Simulation summary

formula; symmetry; case; method; remark; result
AuSr2Si; P2_1/m; -; r2SCAN; -; "Vzz(Au) -43.9 ×10²¹ V/m²; Au quadrupolar asymmetry parameter ηQ 0.99; magnitude of the Au quadrupole coupling constant 580 MHz; max. NQR freq. (Au) 335 MHz"
Co2LaAs2; P4/nmm; -; r2SCAN with spin–orbit coupling; -; "magnetic anisotropy energy density -0.65 MJ/m³; magnetic anisotropy energy (MAE) -0.34 meV per magnetic atom"
B20 osmium monosilicide; -; -; r2SCAN; -; "Vzz(Os) 24.6 ×10²¹ V/m²; Os quadrupolar asymmetry parameter ηQ 0.00; magnitude of the Os quadrupole coupling constant 511 MHz; max. NQR freq. (Os) 256 MHz"
Ca4LiB3N6; Im-3m; at 600 K; r2SCAN; -; "lattice contribution to the thermal conductivity 2.5 W/m·K; lattice thermal diffusivity αL 0.89 mm²/s; heat-capacity-weighted anharmonic phonon linewidth as a percentage of frequency 4.9"
strontium titanium oxide (SrTiO3); Imma; titanium-site aluminum; r2SCAN with HSE06 band edges; By its imaginary polar vibration the perfect crystal would distort at 0 K, and these numbers are for the undistorted form; "number of unpaired electrons in the 0 charge state 1; number of unpaired electrons in the -1 charge state 0.00"
AlGa2Ir2NiV3; Amm2; -; r2SCAN; -; "Vzz(Ir) -1.92 ×10²¹ V/m²; Ir quadrupolar asymmetry parameter ηQ 0.63"
Sr3GeO5; P4/ncc; strontium interstitial; r2SCAN with HSE06 band edges; further charges may be stable; Huang–Rhys factor (lower bound) for hole capture in the 0 charge state 26.8
luzonite Ga3AlAs4; P-43m; interstitial Ga; r2SCAN with HSE06 band edges; further charges may be stable; "charge-state transition level (+3/+1) referenced to the VBM 0.25 eV; charge-state transition level (+3/+1) under the CBM 1.41 eV"
Al2GaIr2NiHf3; Amm2; Ir-193 Mossbauer data; r2SCAN; -; "QS(Ir) 6.91 mm/s; Vzz(Ir) 44.4 ×10²¹ V/m²; Ir quadrupolar asymmetry parameter ηQ 0.22"
Pd2As; Cmc21; holes; HSE06 with spin–orbit coupling; -; "thermopower S with 1e+18 carriers/cm³ at 300 K -5 μV/K; thermopower S with 1e+19 carriers/cm³ at 300 K -5 μV/K; thermopower S with 1e+20 carriers/cm³ at 300 K -5 μV/K; thermopower S with 1e+21 carriers/cm³ at 300 K -3 μV/K"
Al2Ag5F12; C2/m; -; r2SCAN shifted to the HSE06 gap; -; direct optical absorption coefficient α at λ = 589 nm 23 per μm
LiTaO3; Pnma; Ti on Ta's site, in the growth that favours it most; r2SCAN with HSE06 band edges; -; ΔHf (EF = E_VBM + Eg/2) 0.51 eV
hexagonal Sb2Te; P-3m1; conduction-band electrons; r2SCAN with spin–orbit coupling; The undoped crystal's own electrons and holes change the coefficient by 10 μV/K or more up to 10¹⁹ per cm³ at 300 K, up to 10²⁰ at 600 K and up to 10²⁰ at 900 K, and the second set's often at heavier doping and lower temperature too. Those values, of which some even have their sign reversed, hang on the gap, and on giving electrons and holes the same relaxation time. r2SCAN can close a real gap; "thermopower S with 1e+18 carriers/cm³ at 600 K 3 μV/K; thermopower S with 1e+19 carriers/cm³ at 600 K -20 μV/K"
AuTl2LiTe2; Ibam; Au-197 Mossbauer data; r2SCAN+rVV10; -; "QS(Au) -0.31 mm/s; Vzz(Au) -2.87 ×10²¹ V/m²; Au quadrupolar asymmetry parameter ηQ 0.41"
MgIn6Ga8; R-3; -; r2SCAN; -; E_above_hull 76 meV per atom
Pt2Pd6Ni; C2/m; -; r2SCAN; -; "average Ni Bader charge 0.44 e; average Pd Bader charge -0.02 e; average Pt Bader charge -0.15 e"